According to r2SCAN+rVV10, KLaTe2 in I4/mcm has a density of 5.04 g/cm³ and a cohesive energy of 4.04 eV/atom.

According to hybrid DFT (HSE06), NaSiB3 in R-3m has a calculated least direct gap of 3.55 eV.

According to r2SCAN+rVV10, the (311) surface of Mg2GeTe4 in Fd-3m has a surface energy of 0.31 J/m².

At the DFT (r2SCAN) level, ThYC2As in Cmcm shows a formation energy of -0.79 eV per atom.

According to hybrid DFT (HSE06), TaZnLaSrO6 in P2_1 has a calculated least direct gap of 5.72 eV, a density of 7.35 g/cm³ and an energy above competing phases of 4 meV/atom.

At the DFT (r2SCAN) level, AlZn16Y2 in R3m shows a shear modulus of 67 GPa and a Young's modulus of 162 GPa.

At the DFT (r2SCAN) level, Ca9B6N11 in P4mm (no spin) shows a density of 2.56 g/cm³, a cohesive energy of 5.41 eV/atom and a states at Fermi level of 0.327 per eV per atom.

According to hybrid DFT (HSE06), ZrPb3O8 in C2/c has a formation energy of -1.44 eV per atom.